DFT results

- monoclinic In2BiSbTe6 (space group Cm), [100], [010] shear strain component = +2.25%: rVV10 lowest optical phonon frequency at Γ (imaginary shown as negative) 31.21 cm^-1
- CdI2-type SiS2 (space group P-3m1), +1% uniaxial strain along [11-20]: r²SCAN+D3(BJ) lowest optical phonon frequency at Γ (imaginary shown as negative) 239.1 cm^-1, average lattice thermal conductivity at 300 K 24.02 W m⁻¹ K⁻¹, in-plane (⊥ c) lattice thermal conductivity at 300 K 34.56 W m⁻¹ K⁻¹, κL,c(300 K) 2.931 W m⁻¹ K⁻¹, mean phonon thermal conductivity κph at 300 K, excluding phonon-isotope scattering 24.33 W m⁻¹ K⁻¹
- In7Sn2 (space group P-31m), -0.8% biaxial strain in the (11-20) plane: DFT-HSE06 lowest optical phonon frequency at Γ (imaginary shown as negative) 32.15 cm^-1
- hexagonal Cr3Ta4 (space group P6/mmm), uniaxial ε_[0001] = +3.6%, ε⊥ = 0: DFT-PBEsol lowest optical phonon frequency at Γ (imaginary shown as negative) 101.9 cm^-1
- tetragonal WSi (space group P4/nmm): DFT-HSE06 lowest optical phonon frequency at Γ (imaginary shown as negative) 176.2 cm^-1
- cubic Fe3Mn (space group Pm-3m): DFT-PBEsol (remark: doubtful) lowest optical phonon frequency at Γ (imaginary shown as negative) 213.2 cm^-1
- orthorhombic Ca3PI3 (space group Pmm2): PET-MAD-S 1.6+D3(BJ) (machine-learned potential) lowest optical phonon frequency at Γ (imaginary shown as negative) -26.80 cm^-1
- cubic SnCuPdHf (space group F-43m): DFT (LDA) lowest optical phonon frequency at Γ (imaginary shown as negative) 124.9 cm^-1
- kesterite ZnCu2GeSe4: DFT-PBEsol lowest optical phonon frequency at Γ (imaginary shown as negative) 60.11 cm^-1, average lattice thermal conductivity at 300 K 7.401 W m⁻¹ K⁻¹, in-plane (⊥ c) lattice thermal conductivity at 300 K 7.369 W m⁻¹ K⁻¹, κL,c(300 K) 7.463 W m⁻¹ K⁻¹, mean phonon thermal conductivity κph at 300 K, excluding phonon-isotope scattering 7.509 W m⁻¹ K⁻¹; vs experiment: ZnCu2GeSe4 (phase not stated): thermal conductivity = 3.21 W/(m K) (300 K)
- Ca3Ga3Ge2SbO14 (space group P321), on the lattice of Sr3Ga3Ge2SbO14: DFT-HSE06 lowest optical phonon frequency at Γ (imaginary shown as negative) -48.53 cm^-1
- GaAl2N3 (space group P-3m1), +1.2% shear strain between [0001] and [1-100]: DFT-PBEsol lowest optical phonon frequency at Γ (imaginary shown as negative) 163.4 cm^-1, average lattice thermal conductivity at 300 K 19.71 W m⁻¹ K⁻¹, in-plane (⊥ c) lattice thermal conductivity at 300 K 21.34 W m⁻¹ K⁻¹, κL,c(300 K) 16.44 W m⁻¹ K⁻¹, mean phonon thermal conductivity κph at 300 K, excluding phonon-isotope scattering 19.83 W m⁻¹ K⁻¹
- Si5C (space group P3m1): DFT-PBEsol lowest optical phonon frequency at Γ (imaginary shown as negative) 95.51 cm^-1